Compound & Symmetry & System & Functional & Remark & Result \\
\hline
Ba2CaIn2Sb4 & C2/m & (010) surface, 7.7 Å film & HSEsol+SOC & doubtful: this k-mesh is coarse for a metal & work function Φ 3.6 eV \\
Nb2NiAl3 & P63/mmc & neutral Al-on-Ni antisite, 36-atom cell & r2SCAN meta-GGA & - & average outward relaxation of the first-neighbor shell around the defect 0.121 angstrom; maximum host-atom displacement 0.132 angstrom \\
Mg2FeTaO6 & R3 & Ru substituting for Fe, 1 in 4 & DFT (PBEsol) & not the ground state & ΔE$_{sub}$ 1.6 eV \\
cubic MgTl$_2$MnF$_6$ (magnesium thallium manganese fluoride) & No. 225 & point defect Cl$_{F}$, on 1 of 18 sublattice sites & r2SCAN meta-GGA & - & total spin moment per cell 15 Bohr magnetons; largest atomic spin magnetic moment 4.458 Bohr magnetons \\